DFT results

formula	case	functional	remark	d(Zr–O) between the attacked and leaving atoms [Å]	Zr–S distance (attacked atom to the molecule's S) [Å]	distance d(S–H) between the molecule's S and the H being transferred [Å]	d(O_leaving–H_transferred) [Å]
amorphous ZrO2	reaction Zr-O + H2S → Zr-SH + H-O of one molecule with one Zr-O bond, at one 2.18 Å bond picked as typical, with the attacked Zr bonded to 7 O, and the leaving O to 3 Zr at angles of 102° and 103° to the bond, with the molecule beside it, before it reacts	r2SCAN+rVV10	a learned potential made the glass; other bonds change too	2.12	2.88	1.35	2.46